Simulation summary

thermal (non-plasma) ALD of TiSi<sub>2</sub> on the Si/Ti-terminated C54-TiSi<sub>2</sub>(131) surface (lattice axes a < b < c), Ti(CH<sub>3</sub>)Cl<sub>3</sub> first, then SiH<sub>2</sub>Cl<sub>2</sub>, doses: 10 Pa for 2 s then 100 Pa for 10 s, with 5 s purges | a mean-field microkinetic model on optB88-vdW//rev-vdW-DF2 (worse than guessing on published processes) (remark: this model missed its lab check; growth from the precursor alone may be false; the model has no sink for the precursor's carbon, so any that stays limits growth; saturation is unsure, as dense layers rebuild the surface; no growth of TiSi2, with solid C favoured; that may be false, as this functional puts deposition too far uphill) | net Si growth per cycle (100 °C) 0.00 atoms/nm² | net Ti growth per cycle (100 °C) 0.00 atoms/nm² | net Si growth per cycle (200 °C) 0.00 atoms/nm² | net Ti growth per cycle (200 °C) 0.00 atoms/nm² | net Si growth per cycle (300 °C) 0.00 atoms/nm² | net Ti growth per cycle (300 °C) 0.00 atoms/nm²